DFT results

## clean anatase TiO₂(101) surface, ordered monolayer of the phosphonic acid C4H11O3P (R-PO(OH)2 → RPO3H* + H*, R = butyl, H* on a surface anion), 5.17 molecules per nm², 2 per cell
rev-vdW-DF2 results
remark: this kind of calculation missed its lab check; protons moved, so the layer isn't quite the equation's product
coating thickness t (highest atom of the surface before coating to highest atom of the monolayer, H ignored): 7.6 Å

## TiN (Fm-3m), randomly placed N vacancies, 5.8 per 100 lattice sites, or 12% of the N sites
PBEsol results
density ρ: 5.38 g/cc
(V − V_perfect)/V_perfect at equal number of lattice sites (uncertainty ≥ 0.5 pp): -0.3 %

## bare Si(100), with buckled dimers (p(2×2)), reacted H2O2 (split into 2 × OH (on Si)), coverage 0.85 per nm²
r²SCAN on r²SCAN+rVV10 geometries results
remark: other products may be lower
adsorption-induced vacuum level shift ΔE_vac (relative to the surface without adsorbate): -0.21 eV

## GaH₂(NiPr₂) → GaH(NiPr₂) + H (gas phase)
B2GP-PLYP-D3(BJ)//ωB97X-D3(BJ) results
remark: not checked against measurements
0 K bond dissociation energy: 3.39 eV

## the reaction CHCHCHO* + O* → CCHCHO* + OH* on Cu(111)
rev-vdW-DF2 results
C-H bond length in the transition state (breaking bond): 1.40 Å
d_TS(H-O), forming bond: 1.27 Å
transition-state imaginary-mode wavenumber with immobile slab atoms, sign dropped: 1576 cm-1
transition-state net Bader charge of the adsorbate: -1.44 e
ΔE_ZPE‡ for the forward reaction: -0.15 eV

## clean m-ZrO₂(1̄11), C atom (bonded to 3 H and C) of intact adsorbed EtSH, coverage 0.75 per nm²
HSE06 ΔSCF on r²SCAN+rVV10 geometries results
remark: its lab check passed, but had no case like this
C 1s BE (vs. E_vac of the adsorbate-free surface, one-point calibration to experiment): 290.18 eV

## amorphous phase of GeSe₂, reaction Se-Se + HF → Se-F + H-Se of one molecule with one Se-Se bond, at one 2.31 Å bond picked as typical, with the attacked Se bonded to 1 Se and 1 Ge, and the leaving Se to 1 Se and 1 Ge at an angle of 100° to the bond
transition-state theory on r²SCAN+rVV10 results
remark: not checked against measurements; a learned potential made the glass; may be several orders of magnitude too high; the attacked bond doesn't fully break; no tunnelling or back reaction
log₁₀ of the elementary-step rate constant in s⁻¹ once the molecule has reached the bond, at 25 °C: -23.8
log10 of the reaction rate per bond in s⁻¹ at 25 °C, in equilibrium with the gas at 1 bar: -23.9

## fragmentation of adsorbed SiClCH₃ into CH₃ and SiCl adspecies on Si-terminated NbSi₂(101̄2)
harmonic transition-state theory on rev-vdW-DF2 results
remark: this method missed its lab check on barriers; the surface itself rearranges
200 °C forward rate constant, log10(k/s⁻¹): 3.5
300 °C forward rate constant, log10(k/s⁻¹): 5.0
400 °C forward rate constant, log10(k/s⁻¹): 6.1
log10 of the reverse rate constant in s⁻¹ at 300 °C, per site at unit coverages: 0.7

## zinc-blende gallium(III) phosphide, Co atom occupying a Ga lattice site (CoGa), charge -1, 3 unpaired electrons, no free-carrier scattering, 1e20 defects/cm³
r²SCAN + T-matrix and Boltzmann transport results
remark: this method missed its lab check on dopants that give free carriers; the defect's scattering is probably a little low; leaves out scattering by the defect's spin or reorientation; the change in the bonds probably reaches beyond the atoms calculated
lattice contribution to the thermal conductivity at 200 K: 134 W/mK
lattice contribution to the thermal conductivity at 400 K: 62.7 W/mK
lattice contribution to the thermal conductivity at 600 K: 39.1 W/mK

## monoclinic HfO2 (P21/c), N on O's site, on the O site with 3 Hf neighbours at a mean 2.08 Å, net spin 0 μB at charge +1 and 1 μB at charge 0
r2SCAN results
remark: one charge is never the lowest (negative U); a lower electronic state was found; such values missed their lab check
E_rel (q = +1, from the q = 0 geometry): 1.49 eV

## TiN(001)/a-Ta₂O₅/TiN(001) stack with 5.2 extra O atoms per nm², O atom (bonded to 2 Ta at 1.92 to 2.08 Å and 1 Ti at 2.59 Å; 2.4 Å into the amorphous Ta2O5 from the electrode's outer plane) in a stack
r2SCAN results
remark: one small model of the interface
oxygen net charge from Bader partitioning of the ground-state density: -1.27 e
electron gain Δn at the core-hole site (bands within ~1 eV of E_F): 0.00

## conversion of adsorbed CH₂CN and adsorbed oxygen into adsorbed CHCN and adsorbed OH on Mo(110)
harmonic transition-state theory on rev-vdW-DF2 results
remark: this method missed its lab check on barriers
base-10 logarithm of the per-site forward rate constant in s⁻¹ at 200 °C and unit coverages: -3.4
base-10 logarithm of the per-site forward rate constant in s⁻¹ at 300 °C and unit coverages: -0.6
base-10 logarithm of the per-site forward rate constant in s⁻¹ at 400 °C and unit coverages: 1.4
log10 of the reverse rate constant in s⁻¹ at 300 °C, per site at unit coverages: 6.4

## bare Ru(0001) as against amorphous SiO₂ with 4.1 × 10¹⁴ OH/cm², initial uptake of (2,4-dimethylpentadienyl)(ethylcyclopentadienyl)ruthenium after the inhibitor butanal (100 Pa; a layer with a one-molecule gap in each cell wherever it stays), precursor at 10 Pa
transition-state theory on optB88-vdW//r²SCAN+rVV10 (no better than guessing on published processes) results
remark: r2SCAN+rVV10 missed its lab check on sticking probabilities; first steps on ideal surfaces, not a film's selectivity; one patch of a glass that a learned potential made; the slab has a lower form; this approach missed its lab check on selectivity; uptake on Ru(0001) may be too high; uptake on SiO2 is rough
log10(R_Ru(0001)/R_SiO₂) for uptake at 250 °C: 2.5
log10(R_Ru(0001)/R_SiO₂) for uptake at 350 °C: 1.2

## amorphous InGaZnO₄ with an OH coverage of 6.9 nm⁻², etch step *Ga + *OH + HF(g) + NH3(g) → *Ga-F + H2O(g) + NH3(g) (HF turning OH into H2O, with NH3 as the proton's relay, with its F going to Ga), 1.16 nm² cell
r²SCAN+rVV10 results
remark: one patch of a glass that a learned potential made; the saddle covers only a later part of the step; the surface is metastable, as it has a lower form
zero-point energy (ZPE) contribution to the barrier height, relative to the path's starting point: -0.10 eV
ΔZPE of the transition state relative to the separated reactants: 0.16 eV

## O vacancy near the interface of monoclinic HfO₂ with its (001) face on amorphous SiO₂, 3.5 Å into the monoclinic HfO2 from interface 2, at a site bonded to 3 Hf, Fermi level at the VBM of monoclinic HfO2, against O2 molecules
r2SCAN results
remark: one site in one model; the defect moves or rebonds away from this site; not checked against measurements
formation energy, charge state +2: 0.21 eV

## amorphous In-Ga-Zn oxide (In:Ga:Zn = 1:2:1), O atom (bonded to 2 Ga and 1 Zn; 3.17 Å from the defect) at an O vacancy (charge +2; the missing O was bonded to 3 Ga; nearest metals Ga at 2.5 Å, Ga at 2.7 Å, Ga at 3.3 Å, Zn at 3.3 Å and Zn at 3.4 Å)
r2SCAN results
remark: not checked against measurements; a learned potential made the glass; includes a lasting rearrangement of the glass; without the cell's charged background, about 0.2 eV higher per unit of positive charge; with the core hole its sign may differ
initial-state O 1s binding energy relative to the average for oxygen in the defect-free film: -0.59 eV
O 1s BE shift (initial state only, same atom, defective minus pristine): -0.04 eV